formula, case, theory, remark, result
"AlN(0001) with every outermost Al atom capped, 75% by NH₂ and 25% by NH₃", "reaction N-H* + RuCp2 → N-Ru(C5H5)* + CpH (RuCp2 = bis(cyclopentadienyl)ruthenium), 1.00 nm² periodic slab model", r²SCAN+rVV10, not checked against measurements; the gaseous product is hardly bound there; the polar slab has an unscreened field, ΔE_rxn (separated reactants → adsorbed products) 2.99 eV
InGaZnO₄ quenched into the amorphous state at 3 K ps⁻¹, "Zn atom (bonded to 4 O; 2.07 Å from the defect) at an O vacancy (charge +2; the missing O was bonded to 1 In, 1 Ga and 2 Zn; nearest metals Zn at 2.1 Å, Zn at 2.3 Å, In at 2.5 Å, Zn at 3.0 Å and Ga at 3.1 Å)", r2SCAN, such values missed their lab check; a learned potential made the glass; includes a lasting rearrangement of the glass, ⁶⁷Zn quadrupolar coupling constant C_Q 35.2 MHz; EFG tensor asymmetry 0.62